Formula & Symmetry & System & Functional & Remark & Result \\
\hline
Hf at the Σ5 (001) twist grain boundary in bcc Mo & - & replacing the least crowded molybdenum atom, one solute atom for every 0.99 nm² & DFT-r2SCAN & this method missed its lab check & ΔE_seg (bulk Mo substitutional reference, negative = exothermic segregation) -0.47 eV \\
monoclinic hafnium dioxide & P2₁/c & Nb on the Hf site next to Sc on the Hf site, charge +1, spin 1/2, about C1 symmetry, nucleus: O with 3 Hf at 2.05 to 2.20 Å, 2.61 Å from the atom with the most spin & DFT-HSE06 & - & Np↑ − Np↓ in the atom's PAW sphere 0.073 electrons \\